Computed values

Crystal	Space group	Case	Theory	Remark	Density of states within about 0.4 eV of the Fermi level [states/eV per atom]
ZnIn₅Te₈	C2, No. 5	neutral Znᵢ, 28-atom cell	GGA-PBEsol	doubtful: a reported test of magnetic order or of stability may not show what is said of it	0.160